{"compound": "LiPaSn2S5", "space_group": "Cmc21", "method": "r²SCAN+rVV10", "formation enthalpy [eV atom⁻¹]": -1.14}
{"compound": "rhombohedral CsBi(SeO4)2", "space_group": "R-3, rhombohedral", "method": "r2SCAN", "formation enthalpy [eV atom⁻¹]": -1.11}
{"compound": "triclinic C25H24AgN8O3P", "space_group": "P1, triclinic", "method": "r²SCAN+rVV10", "formation enthalpy [eV atom⁻¹]": -0.01}
{"compound": "BaSnSb", "space_group": "P-6m2", "method": "r²SCAN+rVV10", "formation enthalpy [eV atom⁻¹]": -0.73}
{"compound": "rhombohedral Y3Ag4ScS8", "space_group": "R-3m, rhombohedral", "method": "r²SCAN+rVV10", "formation enthalpy [eV atom⁻¹]": -1.50}
{"compound": "TiCuZn2", "space_group": "F-43m", "method": "r2SCAN", "formation enthalpy [eV atom⁻¹]": -0.17}
{"compound": "rhombohedral Y3HfFe8", "space_group": "R3m, rhombohedral", "method": "r2SCAN", "formation enthalpy [eV atom⁻¹]": -0.02}
{"compound": "monoclinic Co5Pt", "space_group": "Cm, monoclinic", "method": "r2SCAN", "formation enthalpy [eV atom⁻¹]": -0.01}
{"compound": "rhombohedral Sr6CaH12", "space_group": "R-3, rhombohedral", "method": "r2SCAN", "formation enthalpy [eV atom⁻¹]": -0.57}
{"compound": "Nb2Te3", "space_group": "P21/m", "method": "r2SCAN", "formation enthalpy [eV atom⁻¹]": -0.52}
{"compound": "tetragonal TiTa2Sb", "space_group": "P42/mmc, tetragonal", "method": "r2SCAN", "formation enthalpy [eV atom⁻¹]": -0.22}
{"compound": "trigonal NaIrTl2H6", "space_group": "P-3m1, trigonal", "method": "r2SCAN", "formation enthalpy [eV atom⁻¹]": -0.13}
{"compound": "rhombohedral Ba2OS", "space_group": "R-3m, rhombohedral", "method": "r²SCAN+rVV10", "formation enthalpy [eV atom⁻¹]": -2.55}
{"compound": "orthorhombic Ba3WO5Br2", "space_group": "Cmcm, orthorhombic", "method": "r2SCAN", "formation enthalpy [eV atom⁻¹]": -2.86}
{"compound": "monoclinic KTlOs2O8", "space_group": "C2/m, monoclinic", "method": "r2SCAN", "formation enthalpy [eV atom⁻¹]": -1.15}
{"compound": "tetragonal CsFe2As2", "space_group": "I4/mmm, tetragonal", "method": "r2SCAN", "formation enthalpy [eV atom⁻¹]": -0.41}